Calculated properties

At the r²SCAN on HSE06 geometries level, the Si(Hf)-Sc(Hf) complex in monoclinic HfO2 (P2_1/c) (charge -2, spin 1/2, about C1 symmetry, nucleus: O with 1 Si at 1.66 Å, 1 Hf at 2.07 Å and 1 Sc at 2.19 Å, 1.66 Å from the atom with the most spin) shows a nuclear quadrupole coupling constant of ¹⁷O of -2.94 MHz and a site spin magnetisation (Voronoi-cell integration) of 0.054 electrons.
At the r²SCAN on HSE06 geometries level, the N(O)-F(O) complex in MgO (charge +1, spin 1/2, about C2 symmetry, nucleus: O with 6 Mg at 2.09 to 2.11 Å, 3.02 Å from the atom with the most spin, mean of 2 alike) (remark: the sign means little, as η is near 1) shows a nuclear quadrupole coupling constant of ¹⁷O of 0.13 MHz.
According to r²SCAN on HSE06 geometries, the Cl(O)-Ca(Ga) complex in beta-Ga2O3 (C2/m) (charge +1, spin 1/2, on the O site with 3 Ga at a mean 1.91 Å and the Ga site with 6 O at a mean 2.00 Å, about C1 symmetry, nucleus: O with 3 Ga at 1.86 to 1.96 Å, 2.71 Å from the atom with the most spin) has a nuclear quadrupole coupling constant of ¹⁷O of 6.23 MHz and a site spin magnetisation (Voronoi-cell integration) of 0.068 electrons.
According to r²SCAN on HSE06 geometries, the Sr(Hf)-N(O) complex in HfZrO4 (Pc) (polar orthorhombic phase, Hf and Zr in alternate (001) planes, charge 0, spin 1/2, on the O site with 2 Hf and 1 Zr at a mean 2.11 Å, about C1 symmetry, nucleus: O with 2 Hf at 1.99 to 2.18 Å and 1 Zr at 2.12 Å, 2.72 Å from the atom with the most spin) has a nuclear quadrupole coupling constant of ¹⁷O of 0.86 MHz and a site spin magnetisation (Voronoi-cell integration) of 0.021 electrons.
According to r²SCAN on HSE06 geometries, the Sn(Si)-P(Si) complex in α-quartz SiO2 (P3_221) (charge 0, spin 1/2, about C1 symmetry, nucleus: O with 2 Si at 1.61 to 1.62 Å, 3.33 Å from the atom with the most spin) has a nuclear quadrupole coupling constant of ¹⁷O of -5.21 MHz and a site spin magnetisation (Voronoi-cell integration) of 0.035 electrons.
According to r²SCAN on HSE06 geometries, the Rh(Ti) defect in rutile TiO2 (charge 0, spin 1/2, about C2h symmetry, nucleus: O with 3 Ti at 1.94 to 1.98 Å, 4.08 Å from the atom with the most spin, mean of 4 alike, the higher in isotropic coupling's size of 2 such) has a nuclear quadrupole coupling constant of ¹⁷O of 1.35 MHz and a site spin magnetisation (Voronoi-cell integration) of 0.005 electrons.
At the PBEsol on HSE06 geometries level, N on O's site next to interstitial Cu in α-Al2O3 (R-3c) (charge +2, spin 1, about C1 symmetry, nucleus: O with 4 Al at 1.90 to 2.09 Å and 1 Cu at 1.94 Å, 1.94 Å from the atom with the most spin, mean of 2 alike) (remark: the sign means little, as η is near 1) shows a nuclear quadrupole coupling constant of ¹⁷O of 2.75 MHz.
According to r²SCAN on HSE06 geometries, the Si(Zr)-C(O) complex in m-ZrO2 (charge -1, spin 1/2, on the O site with 4 Zr at a mean 2.21 Å, about C1 symmetry, nucleus: O with 3 Zr at 2.04 to 2.17 Å, 3.12 Å from the atom with the most spin) (remark: this charge is never the stable one) has a nuclear quadrupole coupling constant of ¹⁷O of -0.70 MHz and a site spin magnetisation (Voronoi-cell integration) of 0.025 electrons.
According to r²SCAN on HSE06 geometries, a vacancy of O next to a vacancy of Si in ZrSiO4 (I41/amd) (charge -1, spin 1/2, about C1 symmetry, nucleus: O with 2 Zr at 1.92 to 2.00 Å, 2.6 Å from the atom with the most spin) (remark: this charge is never the stable one) has a nuclear quadrupole coupling constant of ¹⁷O of 1.68 MHz and a site spin magnetisation (Voronoi-cell integration) of 0.027 electrons.
At the r²SCAN on HSE06 geometries level, the P(Si)-P(Si) complex in zircon-type HfSiO4 (charge -1, spin 1/2, about C1 symmetry, nucleus: O with 1 P at 1.72 Å and 2 Hf at 2.11 to 2.12 Å, 1.72 Å from the atom with the most spin, the lower in isotropic coupling's size of 2 such) (remark: this charge is never the stable one) shows a nuclear quadrupole coupling constant of ¹⁷O of -3.72 MHz and a site spin magnetisation (Voronoi-cell integration) of 0.092 electrons.
According to r²SCAN on HSE06 geometries, the Ge(La) defect in hexagonal La2O3 (P-3m1) (charge -2, spin 1/2, about C1 symmetry, nucleus: O with 1 Ge at 1.98 Å and 5 La at 2.61 to 2.97 Å, 1.98 Å from the atom with the most spin) (remark: this charge is never the stable one) has a nuclear quadrupole coupling constant of ¹⁷O of -3.36 MHz and a site spin magnetisation (Voronoi-cell integration) of 0.060 electrons.
At the r²SCAN on HSE06 geometries level, the Vac(In)-W(In) complex in bixbyite In2O3 (Ia-3) (charge +1, spin 1/2, on the In site with 6 O at a mean 2.18 Å and the In site with 6 O at a mean 2.19 Å, about C1 symmetry, nucleus: O with 3 In at 2.16 to 2.30 Å, with the most spin) (remark: this charge is never the stable one) shows a nuclear quadrupole coupling constant of ¹⁷O of -12.4 MHz and a site spin magnetisation (Voronoi-cell integration) of 0.793 electrons.